At the r2SCAN level, Mg on Ga's site near the interface of amorphous SiO2 on amorphous InGaZnO4 (2.7 Å into the amorphous InGaZnO4 from interface 1) (remark: one site in one model; a metastable level in HSE06; the glass itself may hold the carrier; involves a charge at which the stack's own anions bond to each other; the same calculation in HSE06 missed its lab check) shows a (+1/0) charge transition level above the VBM of amorphous InGaZnO₄ of 0.33 eV.
At the r2SCAN level, V_O+H+F near the interface of amorphous Al₂O₃ on amorphous InGaZnO₄ (within non-crystalline Al₂O₃, 5.1 Å from interface no. 1) (remark: one site in one model; one charge is only metastable; the same calculation in HSE06 missed its lab check) shows a (+2/+1) charge transition level above the VBM of amorphous InGaZnO₄ of 4.58 eV and a (+2/0) charge transition level above the VBM of amorphous InGaZnO₄ of 2.61 eV.